Calculated properties

MgHg3Zn2S6 (space group Cm), Cl substituting for S (next to 2 Hg and 2 Zn), 1 in 18
functional: r²SCAN+D3(BJ)
remark: doubtful: it includes the strain energy of another functional's geometry
substitutional energy: 0.5 eV

VW (space group Pm-3m), Mo substituting for V, 1 in 16
functional: AM05
mean density of states in a window of roughly ±0.4 eV centred on E_F: 0.847 states/eV per atom

trigonal BaSi2 (space group P-3m1, no. 164), Ta replacing Ba, doped with 5.56% tantalum
functional: r2SCAN
mean density of states in a window of roughly ±0.4 eV centred on E_F: 0.360 states/eV per atom

Zn3S2Se (space group Cmc21), (110) surface, 3.8 Å film
functional: r²SCAN+SOC
conduction band minimum below the vacuum level: 2.9 eV

IrO2 (space group P4_2/mnm, no. 136), Na replacing Ir, site fraction 1/8
functional: LAK
remark: doubtful: it includes the strain energy of another functional's geometry
substitutional energy: 0.3 eV

HfI4 (space group P-1, no. 2), neutral H interstitial, 30-atom supercell
functional: rVV10
net magnetic moment of the simulation cell (spin only): 1 μ_B
largest single-site spin moment (m_max): 0.196 μ_B

AgBr, (110)-oriented film, approximately 14 Å thick, with Na on the outermost Ag sites
functional: revTPSS
conduction band minimum below the vacuum level: 3.0 eV

ZrTa2AlC2 (space group P6_3/mmc, no. 194), neutral Zr-site vacancy, 48-atom supercell
functional: r2SCAN
average outward breathing displacement of the defect's nearest neighbours: 0.066 Å
maximum change in position of a host atom: 0.076 Å